Li₃As (P6/mmm, hexagonal) | PBE | lattice constant a 4.534 Å | lattice constant c 4.930 Å | density 1.811 g/cm³ | mean distance to the nearest neighbour 2.542 Å | shortest distance between two atoms 2.465 Å [observed: Li3As (Na3As type, P63/mmc): density = 2.42 g/cm³]
WVC2 (Pmm2) | PBEsol | lattice constant a 2.759 Å | lattice constant b 2.854 Å | lattice constant c 4.932 Å
NbMoSe4 (P-6m2), Bi substituting for Mo, 1 in 4 | r2SCAN+D3(BJ) | lattice constant a 3.489 Å | lattice constant c 12.73 Å | mean distance from the doped site to its 6 nearest neighbours 2.771 Å | change in volume per atom 5.336 %
Os₈Cs₄O₂₃N (C2, monoclinic) | r2SCAN | lattice constant a 10.15 Å | lattice constant b 10.16 Å | lattice constant c 10.15 Å
HgPbO3 (R-3c) | PBEsol | lattice constant a 5.809 Å | lattice constant c 14.49 Å
tetragonal InTe (I4/mcm) | PBE | lattice constant a 8.616 Å | lattice constant c 7.222 Å [observed: a = 8.437, c = 7.139 Å (TlSe type, tetragonal)]
WSeTe (P6₃mc, hexagonal), As-for-Se substitution, on 1 of 8 sublattice sites | r2SCAN+D3(BJ) | lattice constant a 3.429 Å | lattice constant c 13.35 Å | mean distance from the doped site to its 3 nearest neighbours 2.519 Å | change in volume per atom -0.763 %
cubic perovskite KMnF3 (Pm-3m) | PBE (remark: not the ground state) | lattice constant a 4.265 Å [observed: a = 4.182 Å (cubic, single crystal, 192.4 K, X-ray Bond technique)]
GaAl₂InO₆ (R3, rhombohedral), Ge-for-In substitution, on 1 of 4 sublattice sites | PBE | lattice constant a 5.057 Å | lattice constant c 13.48 Å | mean distance from the doped site to its 6 nearest neighbours 2.134 Å | change in volume per atom -0.563 %
ZnMgSi₂N₄ (P2₁, monoclinic) | PBEsol | lattice constant a 5.253 Å | lattice constant b 5.021 Å | lattice constant c 6.348 Å
gamma-GaSe, (0001) biaxial strain, ε∥ = -1% | PBE+D3(BJ) | lattice constant a 3.742 Å | lattice constant c 23.95 Å [observed: unstrained GaSe (γ, R3m): a = 3.755, c = 23.92 Å]
MoVSe4 (P-6m2) | PBE+D3(BJ) | lattice constant a 3.285 Å | lattice constant c 12.50 Å